Computed values

## PdCuSn4 (P4/mmm), +1.5% uniaxial strain along [001]
r²SCAN+SOC results
density of states within about 0.2 eV of the Fermi energy: 0.321 states/eV per atom
E_strained − E_unstrained: 0.782 meV per atom
longitudinal stress in uniaxial tension (+) or compression (−): 0.997 GPa

## SNF3 (Pnma)
rev-vdW-DF2 results
electron band mass: 0.89 m0

## Ti₂I₅Br (Cm)
PBEsol+SOC results
magnetic moment: 0.25 Bohr magnetons per atom

## vanadium tin platinum selenide VSn₂PtSe₈ (P3m1), -0.8% uniaxial deformation along [0001]
rVV10 results
a-axis lattice constant: 3.827 Å
c: 22.86 Å
calculated density: 6.388 g/cm3
average nearest-neighbor distance: 2.668 Å
min. V–1NN distance: 2.587 Å
longest V–neighbour distance in the first coordination sphere: 2.614 Å